Formula & Case & Functional & Remark & Result \\
\hline
amorphous In-Zn oxide (In:Zn = 1:5) & O atom (bonded to 1 In and 3 Zn; 2.62 Å from the defect) at an O vacancy (charge 0; the missing O was bonded to 1 In and 3 Zn; nearest metals Zn at 1.6 Å, Zn at 1.7 Å, In at 2.2 Å, Zn at 2.6 Å and Zn at 3.1 Å) & r2SCAN & such values missed their lab check; a learned potential made the glass & quadrupole coupling C_Q of ¹⁷O -2.63 MHz; field-gradient asymmetry η 0.66 \\
clean (100)-oriented tungsten surface & one impact of a neutral 8 eV He atom, incident along the normal, on a line that passes 1.27 Å from W at the top and 1.01 Å from W 1.5 Å below the top, slab at 0 K, at the moment of the greatest force on the projectile & r2SCAN+rVV10 on r2SCAN geometries & not checked against measurements; one trajectory, not a mean & potential energy (relative to the slab at rest and the projectile far away) 4.36 eV \\